First-principles data

HSE06@PBE gives orthorhombic GeSiO<sub>4</sub> in #20 a theoretical VBM–CBM gap of 6.32 eV. PBE predicts that the (11-20) surface of rhombohedral TaNbC<sub>2</sub> in #166 (9.4 Å slab) has a near-Fermi-level density of states (DOS, window half-width ≈ 0.2 eV) of 0.364 states/eV per atom. PBEsol predicts that a (0001)-oriented slab of Ti (t ≈ 14 Å, outermost Ti atoms replaced with Ag) has a theoretical VBM–CBM gap of 0.00 eV. SevenNet-l3i5 (machine-learned potential) predicts that orthorhombic TiSiO<sub>4</sub> in #26 has a B<sub>0</sub> of 17 GPa. MACE-MPA-0 (machine-learned potential) predicts that RuRhO4 in P21/c has a ΔH<sub>f</sub> of -1.07 eV atom⁻¹. r²SCAN predicts that the (010) surface of orthorhombic WSiGe in #65 (15.9 Å slab) has a near-Fermi-level density of states (DOS, window half-width ≈ 0.2 eV) of 0.294 states/eV per atom. PBEsol predicts that an atomically thin sheet of Pt<sub>3</sub>Te<sub>2</sub>Se<sub>4</sub> has a ⟨d<sub>NN</sub>⟩ of 2.535 Å, a vertical distance between the top and bottom atoms of 2.784 Å, a lattice parameter a of 3.786 Å, a unit-cell parameter b of 19.66 Å and an average distance from Te to its 3 nearest neighbors of 2.635 Å. PBE predicts that monoclinic HfZrTi<sub>2</sub>Si<sub>4</sub>Ge<sub>4</sub> in #3 has a volume of 16.4 Å³/atom.